With LAK on r²SCAN geometries, we obtain for a Ga atom (bonded to 4 O; 3.83 Å from the defect) at interstitial H (charge +1; as a hydroxyl; nearest metals In at 2.5 Å, Zn at 2.6 Å, Zn at 2.8 Å, Ga at 2.9 Å and Zn at 3.2 Å) in amorphous InGaZnO4 with a low mass density of 5.53 g cm⁻³ (remark: such values missed their lab check; a learned potential made the glass) a C_Q(⁷¹Ga) of -4.9 MHz.